Calculated properties

At the r2SCAN+rVV10 level, MoO2Cl2 on p(2×1)-O/W(110), 0.5 ML O in threefold hollows (molecularly adsorbed at 0.88 per nm²) (remark: partly dissociated, with a bond stretched by over 18%; at best metastable, as a reacted form is lower in r2SCAN+rVV10) shows a shortest interfacial Mo-W bond, adsorbate Mo to substrate W of 2.65 Å, a shortest interfacial O-W bond, adsorbate O to substrate W of 2.04 Å, a shortest interfacial Mo-O bond, adsorbate Mo to substrate O of 2.14 Å, a largest Δd(Mo-O) on adsorption of 0.435 Å and a largest Δd(Mo-Cl) on adsorption of 0.021 Å.